DFT results

| Compound | Symmetry | Case | Theory | Calculated direct gap Eg,dir [eV] |
|---|---|---|---|---|
| STeZn2 | P3m1, #156 | -2.25% uniaxial strain parallel to [1-100] | HSE06@PBE | 0.938 |